H/Ge(100)-(2×1) with H-Ge-Ge-H dimers, etch step (*Ge)2(*GeH)GeBr + HBr(g) → (*Ge)2GeBr2 + *GeH2 (HBr breaking the Ge-Ge dimer bond), simulation cell of 1.28 nm² by transition-state theory on HSE06-D3(BJ)//r²SCAN+rVV10 with a ωB97M-V cluster correction (remark: r2SCAN+rVV10 missed its lab check on barriers) -> log10 of the rate of passage through the TS in s⁻¹ per free site from the gas-phase reactant at 1 Torr and 25 °C -18.7, log10 of the rate of passage through the TS in s⁻¹ per free site from the gas-phase reactant at 1 Torr and 250 °C -9.3, log10 of the rate of passage through the TS in s⁻¹ per free site from the gas-phase reactant at 1 Torr and 600 °C -4.2, log10(k/s⁻¹) for barrier crossing from the adsorbed state at 25 °C -12.2, log10(k/s⁻¹) for barrier crossing from the adsorbed state at 250 °C -1.5
H-terminated Si₀.₅Ge₀.₅(100)-(2×1) with one H per dimer atom, etch step (*Ge)(*Si)GeH2 + H(g) → (*Ge)GeH3 + *Si• (H• breaking the Ge-Si back bond, from the Ge side; once the site has reacted with 1 H2), at a site with one Ge that starts bonded to H at 1.53, H at 1.54, Si at 2.39 and Ge at 2.43 Å, whose 2.39 Å bond breaks, 1.22 nm² cell by HSE06-D3(BJ)//r²SCAN+rVV10 with a ωB97M-V cluster correction (remark: not checked against measurements; one random arrangement of the alloy) -> ΔE (separated reactants → product) -0.92 eV
α-cristobalite SiO2(101) with 4.9 single silanols per nm², reaction O-B(NMe2)2* + H2O → O-B(NMe2)(OH)* + HNMe2 (co-reactant's ligand exchange; following O-H* + B(NMe2)3 → O-B(NMe2)2* + HNMe2; the grafted B is bonded to one O of the surface), 1.63 nm² cell by r²SCAN+rVV10 (remark: charges from the smooth valence density) -> net Bader charge of the reacting B at the TS 2.29 e, net Bader charge of the reacting N at the TS -1.40 e
hexagonal lanthanum(III) oxide in P3̄m1, carbon at the lanthanum position, net spin moment: 0 μB for charge -1, 1 μB for charge -2, metastable defect configuration for charge -1 by HISS (remark: it has rearranged away from the named sites; one charge is never the lowest (negative U); the same atoms are lower as another defect; the host also self-traps holes; such barriers missed their lab check, and real ones can be far lower) -> hole capture barrier E_b (classical, CCD, initial charge state q = -2) 2.21 eV
H₃PO₄-promoted aqueous-phase hydrolysis of the Si-N linkage in the Si(NH₂)₃-NHSi(CH₃)₃ cluster representing SiCN, 3 additional explicit water molecules, 1 M etchant, associative pathway, not the lowest path found by PBE0-D3(BJ)/SMD//B3LYP-D4 (remark: this method missed its lab check; rough, as a constrained structure stands in for a saddle; ωB97M-V's Si-N barriers are far below those from measured etch rates) -> maximum Gibbs energy rise from the reactants or any minimum to a later transition state at 25 °C 42.6 kJ mol⁻¹
transition state for diffusion of C into the Si/Ti-terminated C54-TiSi2(131) surface, axes a < b < c, 1.4 C atoms/nm², between its most stable site up to 2.15 Å deep and that 2.15 to 4.3 Å deep by rev-vdW-DF2 -> wavenumber ν̃ of the lower of two localised C modes across the path in a static lattice 315 cm^-1, C vibrational frequency (higher of two transverse modes, frozen lattice) 563 cm^-1
amorphous InZnO_x (In/Zn = 1/5), In atom (neighbours O at 2.06, 2.09, 2.20, 2.25, 2.30 and 2.31 Å; nearest metal Zn at 2.85 Å), melt-quench model no. 3, without defects by HSE06 ΔSCF on r²SCAN geometries (remark: not checked against measurements; a learned potential made the glass) -> XPS chemical shift ΔE_b of the In 3d level relative to its mean in the defect-free film -0.36 eV
amorphous SiCN:H dielectric whose H atomic fraction is 21% (represented by Si₄₆N₃₂C₂₆H₂₈), reaction Si-N + H2 → Si-H + H-N of one molecule with one Si-N bond, at one 1.84 Å bond picked for a low product, with the attacked Si bonded to 1 N and 3 C, and the leaving N to 3 Si at angles of 84° and 132° to the bond by r²SCAN on r²SCAN+rVV10 geometries (remark: barely checked against measurements; the glass is a bond-switching model; this glass's gap and easiest reactions may be those of defects; probably about 0.2 eV too low, to judge by coupled cluster on molecules) -> saddle-point energy (isolated molecule + pristine glass taken as zero) 1.36 eV, activation energy relative to the molecule's lowest-energy state next to the bond 1.33 eV
amorphous indium gallium zinc oxide with an atomic ratio of In:Ga:Zn = 1:1:2, 36 Zn atoms, melt-quench model no. 8, without defects by HSE06 on r²SCAN geometries (remark: such values missed their lab check; a learned potential made the glass) -> mean absolute ⁶⁷Zn quadrupolar coupling constant C_Q over all sites 22.3 MHz, mean absolute ⁶⁷Zn C_Q of the 29 ZnO4 sites 22.2 MHz, mean absolute ⁶⁷Zn C_Q of the 7 ZnO5 sites 22.7 MHz
a single Co adatom on Cu(111) with Pd in a quarter of its top layer by r²SCAN+rVV10 (remark: not checked against measurements; the added element's arrangement is assumed) -> adatom migration barrier for hopping in the most favourable direction 0.146 eV
the reaction SiH2Cl2* → SiHCl2* + H* on Si-terminated CoSi2(111) precovered with 4.0 (Cp) per nm², 1.49 nm² cell by optB88-vdW//rev-vdW-DF2 (remark: the same calculation in rev-vdW-DF2 missed its lab check on clean surfaces' barriers; the layer has a lower arrangement that the search missed; the layer rearranges into a higher form than its reference, and a lower one may exist; the clean surface's cell may differ in width; the clean surface's value is doubtful) -> change in transition-state energy from the clean surface, with both energies relative to the gas 0.52 eV
Zn migration along the coincidence-lattice interface of Cu(111) with Si-terminated 3C-SiC(111), 13:9 coincidence cell, rotation angle 13.9°, SiC strained by -1.4% and -1.4% by DFT-PBEsol (remark: the same calculation in r2SCAN missed its lab check; an idealized interface) -> energy of substitutional Zn relative to the lowest-energy Zn configuration there 0.00 eV, energy difference between the substitutional Zn–vacancy pair on Cu sites and the most stable state of Zn there 1.02 eV